Calculated properties

PET-OMAD-S (machine-learned potential) predicts that orthorhombic Mg3ZnTe2Se2 (Cmmm) has an energy of mixing from Mg3ZnTe4 and Mg3ZnSe4 in the Cmmm structure of 27.55 meV/atom.